1. amorphous Al2O3 with 7.2 OH groups/nm², Ru atom (in a molecule with no bond to the surface; bonded to 10 C) of intact adsorbed (benzene)(1,3-cyclohexadiene)ruthenium, θ = 0.90 nm⁻²: r²SCAN+rVV10 (remark: one small patch, and a learned potential made the glass; the surface is metastable, as it has a lower form) shortest bond length Ru-C 2.12 Å, longest bond length Ru-C 2.25 Å, height above the adsorbate-free surface's top heavy atom 1.5 Å
2. bare W(110), Ru atom (bonded to 5 C, and to 2 W of the surface) of intact adsorbed tricarbonyl(1,3-cyclohexadiene)ruthenium, coverage 0.88 per nm²: r²SCAN+rVV10 (remark: partly dissociated, with a bond stretched by over 18%) shortest bond length Ru-C 1.88 Å, longest bond length Ru-C 2.38 Å, shortest bond length Ru-W (to the surface) 2.55 Å, longest bond length Ru-W (to the surface) 2.96 Å, height above the adsorbate-free surface's top heavy atom 2.2 Å